Simulation summary

tetragonal BeCdO$_{2}$ (space group I$\bar{4}$2d) (at p = 6 GPa) was studied in QSGW, where its calculated smallest direct gap equals 4.241 eV.